Computed values

According to rVV10, arsenic triselenide (space group C2/m, no. 12) (-1% [010] uniaxial strain) has a frequency of the lowest Γ-point optical mode (negative values denote imaginary frequencies) of 44.63 cm^-1.

According to PBEsol, FeTa5 (space group P4/mmm, no. 123) (-2.4% equibiaxial strain in (100)) has a volume per atom of 16.1 Å3/atom.

At the r2SCAN level, Ag2Hf2ScY (space group P-1, no. 2) shows a formation energy per atom of -0.11 eV/atom.

According to LDA, ω-Nb (space group P6/mmm) (+3% uniaxial strain along [1-100]) has a density of states within about 0.2 eV of the Fermi energy of 0.926 states/eV per atom, an average band velocity magnitude at EF of 4.535 10⁵ m/s, an E(ε) − E(0) of 8.480 meV per atom and a tension-positive uniaxial stress of 4.668 GPa.